First-principles data

Task: estimate the r2SCAN result for CaLa₃Fe₂Ti₂P₂N₆ (P4mm).
Answer: mass per unit volume 5.51 g/cc, atomisation energy per atom 5.65 eV atom⁻¹ and DOS at the Fermi level 0.33 per eV per atom

Q: What does r2SCAN give for CoPd₅Si₃ (Amm2)?
A: The mass per unit volume is 9.00 g/cc, the atomisation energy per atom is 4.90 eV atom⁻¹ and the DOS at the Fermi level is 0.136 per eV per atom.

Task: estimate the r2SCAN+rVV10 result for FeNi2Bi (I4/mmm).
Answer: mass per unit volume 9.83 g/cc, energy above the lowest-energy combination of other phases 183 meV atom⁻¹, atomisation energy per atom 4.23 eV atom⁻¹ and DOS at the Fermi level 0.42 per eV per atom

Task: estimate the r2SCAN+U result for PdV4O9 (P4/n).
Answer: mass per unit volume 4.59 g/cc and energy above the lowest-energy combination of other phases 163 meV atom⁻¹

Task: estimate the r2SCAN+rVV10 result for In₄As₂S₃ (Cmc2₁).
Answer: mass per unit volume 4.68 g/cc, energy above the lowest-energy combination of other phases 59 meV atom⁻¹ and atomisation energy per atom 3.41 eV atom⁻¹

Task: estimate the r2SCAN result for CoTa₂O₇ (I-4m2).
Answer: mass per unit volume 7.01 g/cc, energy above the lowest-energy combination of other phases 140 meV atom⁻¹, atomisation energy per atom 6.41 eV atom⁻¹ and DOS at the Fermi level 0.10 per eV per atom

Q: What does r2SCAN+rVV10 give for ZrAs₂Se₅ (P-1)?
A: The mass per unit volume is 5.04 g/cc, the energy above the lowest-energy combination of other phases is 18 meV atom⁻¹ and the atomisation energy per atom is 3.86 eV atom⁻¹.

Q: What does r2SCAN+U give for TlCu₃O₆ (Cmmm)?
A: The mass per unit volume is 7.59 g/cc and the energy above the lowest-energy combination of other phases is 116 meV atom⁻¹.

Q: What does r2SCAN give for NiTi₂NbN₅ (Cm)?
A: The mass per unit volume is 5.42 g/cc and the atomisation energy per atom is 6.02 eV atom⁻¹.

Task: estimate the r2SCAN result for CoNbN₂ (P6₃mc).
Answer: mass per unit volume 6.89 g/cc, energy above the lowest-energy combination of other phases 168 meV atom⁻¹, atomisation energy per atom 5.73 eV atom⁻¹ and DOS at the Fermi level 0.17 per eV per atom

Q: What does r2SCAN+U give for rutile MoO₂ (P4₂/mnm)?
A: The mass per unit volume is 6.13 g/cc and the DOS at the Fermi level is 0.096 per eV per atom.
Experiment gives MoO2 (rutile-type) a density of 6.47 g/cm³.

Q: What does r2SCAN give for TaCo3Ru4 (P-6m2)?
A: The mass per unit volume is 12.05 g/cc, the energy above the lowest-energy combination of other phases is 170 meV atom⁻¹, the atomisation energy per atom is 5.88 eV atom⁻¹ and the DOS at the Fermi level is 0.82 per eV per atom.

Q: What does r2SCAN give for Mn₃CrO₆ (Ia-3)?
A: The mass per unit volume is 5.05 g/cc, the energy above the lowest-energy combination of other phases is -18 meV atom⁻¹ and the atomisation energy per atom is 5.21 eV atom⁻¹.

Task: estimate the r2SCAN+rVV10 result for Sn₄As₂Se (P-3m1).
Answer: mass per unit volume 6.49 g/cc, energy above the lowest-energy combination of other phases 28 meV atom⁻¹, atomisation energy per atom 3.41 eV atom⁻¹ and DOS at the Fermi level 0.22 per eV per atom

Task: estimate the r2SCAN result for ZrMnSi (P-62m).
Answer: mass per unit volume 5.92 g/cc, energy above the lowest-energy combination of other phases 10 meV atom⁻¹, atomisation energy per atom 5.29 eV atom⁻¹ and DOS at the Fermi level 0.40 per eV per atom

Q: What does r2SCAN give for Ba₂C₃ (C2/m)?
A: The mass per unit volume is 4.96 g/cc, the energy above the lowest-energy combination of other phases is 37 meV atom⁻¹ and the atomisation energy per atom is 5.48 eV atom⁻¹.